Calculations on Li6PbZn (space group R-3m) with r2SCAN+rVV10 yield an elongation of the equilibrium shape of 1, a flatness of the equilibrium shape of 1, a mean surface energy of the equilibrium shape of 0.684 J/m², a formation energy of a 5 nm particle of -0.133 eV per atom and a sphericity of the equilibrium shape of 0.96. Calculations on B2O6SnZr (space group R-3) with r2SCAN yield an elongation of the equilibrium shape of 1, a flatness of the equilibrium shape of 4.24, a share of the equilibrium shape on its main form of face of 62 %, a mean surface energy of the equilibrium shape of 0.27 J/m², a formation energy of a 5 nm particle of -2.585 eV per atom and a sphericity of the equilibrium shape of 0.659. Calculations on beta-strontium orthosilicate with r2SCAN yield an elongation of the equilibrium shape of 1.02, a flatness of the equilibrium shape of 1.075, a share of the equilibrium shape on its main form of face of 19 %, a mean surface energy of the equilibrium shape of 0.96 J/m², a formation energy of a 5 nm particle of -3.190 eV per atom and a sphericity of the equilibrium shape of 0.94. Calculations on CuLi2Sn (space group F-43m) with r2SCAN+rVV10 yield an elongation of the equilibrium shape of 1, a flatness of the equilibrium shape of 1, a mean surface energy of the equilibrium shape of 0.825 J/m² and a formation energy of a 5 nm particle of -0.227 eV per atom. With r2SCAN, we obtain for HfN4Y3 (space group Cmmm) an elongation of the equilibrium shape of 1.03, a flatness of the equilibrium shape of 1.01, a share of the equilibrium shape on its main form of face of 67 %, a mean surface energy of the equilibrium shape of 1.239 J/m², a formation energy of a 5 nm particle of -1.812 eV per atom and a sphericity of the equilibrium shape of 0.81. Calculations on CoSe4Th5 (space group I4/m) with r2SCAN yield an elongation of the equilibrium shape of 1.07, a flatness of the equilibrium shape of 1, a share of the equilibrium shape on its main form of face of 35 %, a mean surface energy of the equilibrium shape of 0.81 J/m², a formation energy of a 5 nm particle of -1.276 eV per atom and a sphericity of the equilibrium shape of 0.89. With r2SCAN, we obtain for hexagonal molybdenum phosphide an elongation of the equilibrium shape of 1, a flatness of the equilibrium shape of 1.02, a mean surface energy of the equilibrium shape of 2.20 J/m², a formation energy of a 5 nm particle of -0.460 eV per atom, a sphericity of the equilibrium shape of 0.95 and a share of the equilibrium shape on {0001} of 3 %. With r2SCAN, we obtain for O8Sr6Zr (space group Fm-3m) an elongation of the equilibrium shape of 1, a flatness of the equilibrium shape of 1, a mean surface energy of the equilibrium shape of 0.66 J/m² and a formation energy of a 5 nm particle of -3.055 eV per atom. With r2SCAN+rVV10, we obtain for N2Sc2Zr (space group Immm) an elongation of the equilibrium shape of 1.08, a flatness of the equilibrium shape of 1.032, a share of the equilibrium shape on its main form of face of 61 %, a mean surface energy of the equilibrium shape of 1.73 J/m², a formation energy of a 5 nm particle of -1.527 eV per atom and a sphericity of the equilibrium shape of 0.84. Calculations on CrMn3Se6 (space group R-3) with r2SCAN yield an elongation of the equilibrium shape of 1, a flatness of the equilibrium shape of 1.19, a mean surface energy of the equilibrium shape of 0.44 J/m², a formation energy of a 5 nm particle of -0.688 eV per atom and a sphericity of the equilibrium shape of 0.901. With r2SCAN, we obtain for GdC2 (gadolinium dicarbide) (space group I4/mmm) an elongation of the equilibrium shape of 1.43, a flatness of the equilibrium shape of 1, a share of the equilibrium shape on its main form of face of 74 %, a mean surface energy of the equilibrium shape of 0.84 J/m², a formation energy of a 5 nm particle of -0.194 eV per atom and a sphericity of the equilibrium shape of 0.80. Calculations on Cu2GeHgSe3Te (space group Cm) with r2SCAN+rVV10 yield an elongation of the equilibrium shape of 1.03, a flatness of the equilibrium shape of 1.1, a share of the equilibrium shape on its main form of face of 19 %, a mean surface energy of the equilibrium shape of 0.503 J/m², a formation energy of a 5 nm particle of -0.141 eV per atom and a sphericity of the equilibrium shape of 0.96. Calculations on C2GaV4 (space group Cmcm) with r2SCAN yield an elongation of the equilibrium shape of 1.03, a flatness of the equilibrium shape of 1.1, a share of the equilibrium shape on its main form of face of 50 %, a mean surface energy of the equilibrium shape of 2.34 J/m², a formation energy of a 5 nm particle of -0.311 eV per atom and a sphericity of the equilibrium shape of 0.90. Calculations on In4Se3 (tetraindium triselenide) (space group Pnnm) with r2SCAN+rVV10 yield an elongation of the equilibrium shape of 1.24, a flatness of the equilibrium shape of 1.11, a share of the equilibrium shape on its main form of face of 23 %, a mean surface energy of the equilibrium shape of 0.477 J/m², a formation energy of a 5 nm particle of -0.445 eV per atom and a sphericity of the equilibrium shape of 0.93. With r2SCAN+rVV10, we obtain for ordered InSb0.5As0.5 (space group I-42d) an elongation of the equilibrium shape of 1.01, a flatness of the equilibrium shape of 1, a share of the equilibrium shape on its main form of face of 59 %, a mean surface energy of the equilibrium shape of 0.624 J/m², a formation energy of a 5 nm particle of -0.114 eV per atom and a sphericity of the equilibrium shape of 0.93. Calculations on NbAs (niobium arsenide) (space group I4_1md) with r2SCAN yield an elongation of the equilibrium shape of 1, a flatness of the equilibrium shape of 1.022, a share of the equilibrium shape on its main form of face of 28 %, a mean surface energy of the equilibrium shape of 2.00 J/m², a formation energy of a 5 nm particle of -0.521 eV per atom and a sphericity of the equilibrium shape of 0.97.